With r2SCAN, we obtain for an In atom (bonded to 5 O and 1 H; to 5 O without the defect; 1.98 Å from the defect) at interstitial H (charge -1; as H on metal; nearest metals In at 1.9 Å, In at 2.0 Å, Ga at 3.2 Å, Ga at 3.3 Å and Ga at 3.4 Å) in amorphous InGaZnO4 (remark: not checked against measurements; a learned potential made the glass; usually not the lowest form at this charge; includes a lasting rearrangement of the glass; without the cell's charged background, about 0.2 eV higher per unit of positive charge; with the core hole its sign may differ) an initial-state ΔBE(In 1s) vs. the In mean in the defect-free film of 0.36 eV and an In 1s binding energy shift without final-state effects, relative to the same atom in the absence of the defect of 0.21 eV.